Computed values

Within PBEsol on HSE06 geometries, W on Hf's site next to a vacancy of O in monoclinic HfO2 [P21/c] (charge +1, spin 1/2, on the O site with 4 Hf at a mean 2.20 Å, about C1 symmetry, nucleus: Hf with 6 O at 2.04 to 2.20 Å, 3.4 Å from the atom with the most spin) (remark: hardly checked against measurements for such a metal; the isotropic part lacks core polarization) is found to have an isotropic ¹⁷⁷Hf hyperfine coupling a of -12.2 MHz and an axial ¹⁷⁷Hf hyperfine coupling b (A∥ = a + 2b) of -0.92 MHz.